YPtAl (Pnma) | r²SCAN | electron group velocity at the Fermi surface 4.46 10⁵ m/s